compound; symmetry; theory; remark; result
rhombohedral ZnAlAsS; R3m; DD-r2SCANH with spin-orbit coupling; -; calculated band gap 2.5 eV
(310)-oriented spinel zinc gallate surface; -; PBEsol; may be polar; surface energy 1.5 J/m²
(111)-oriented cubic Mn3Ni12Sb surface; Im-3m; r2SCAN; -; work function 4.7 eV
NdTe; Fm-3m; r2SCAN+rVV10; 4f moments left out; magnetic moment 0.0 μB per atom